r2SCAN predicts that LaYRuPd (F-43m, No. 216) has a mean atomic volume of 21.9 Å³/atom.

HSE06 gives Ba2AuP (R-3m, No. 166) a mean atomic volume of 37.6 Å³/atom.

PBEsol gives HfIrIn (P-62m, No. 189) a mean atomic volume of 18.1 Å³/atom.

PBEsol gives CrRu3 (Pmmn, No. 59) a mean atomic volume of 12.9 Å³/atom.

PBEsol gives Zr3N2 (R-3c, No. 167) a mean atomic volume of 14.1 Å³/atom.

PBEsol predicts that Al4PAsSb2 (P3m1, No. 156) has a mean atomic volume of 25.2 Å³/atom.

r2SCAN predicts that Hf4Ga2S (P-1) has a mean atomic volume of 18.6 Å³/atom.

PET-OMat-S (machine-learned potential) predicts that InAl2NAs2 (P3m1, No. 156) has a mean atomic volume of 20.7 Å³/atom.